Compound	Space group	System	Method	Density of states within about 0.4 eV of the Fermi level [states/eV per atom]
TaPd14Cu	P4/mmm	neutral antisite copper on the palladium sublattice (CuPd) (site 5 of 5), 32 atoms/cell	GGA-PBEsol	0.994